Calculations on WSnS4 (P-3m1) with HSE06 (remark: doubtful: the step to a band edge, which was taken from another method's bands, may not hold here) yield a calculated bandgap energy of 0.21 eV.
Calculations on Ti3MoSi2C6 (C2) with r2SCAN yield a cell parameter a of 10.24 angstrom, a length of lattice vector b of 4.576 angstrom, a cell parameter along the c axis of 6.549 angstrom, a crystallographic density D_x of 4.190 g/cm3, an average nearest-neighbor distance ⟨d_NN⟩ of 1.943 angstrom and a ∠(a, c) of the conventional cell of 108.3 deg.